the gas-phase dissociation S(NEt2)2⁻ (in loosely held pieces) → S(NEt2)⁻ + NEt2; ωB97M-V//ωB97X-D3(BJ) (remark: not checked against measurements; the ion is at best metastable); dissociation energy at 0 K: 0.40 eV
layered hexagonal (held flat) Zn0.67Mg0.33O with S on 4.17% of the anion sites, unstressed, disorder represented by a single Zn32Mg16O46S2 quasirandom cell; DFT (LDA) (remark: not checked against measurements); energy relative to the wurtzite phase: 74.6 meV per formula unit
the aqueous cleavage of the Si-N bond of Si(NHSiH3)(NH2)2-NHSiH3 (a cluster model of silicon nitride) by OH⁻ with N(CH3)4⁺, 3 further explicit waters, etchant at 1 mol/L, its parts already together, associative path; ωB97M-V/C-PCM//B3LYP-D4 (remark: this method missed its lab check); Gibbs energy of the product complex relative to the separated reactants (25 °C): -32.0 kJ/mol
Ta (Im-3m, No. 229), randomly placed Br atoms on Ta sites, defect-to-lattice-site ratio 3.0:100; r2SCAN on PBEsol geometries; density of states at the Fermi level: 1.1 states/(eV atom)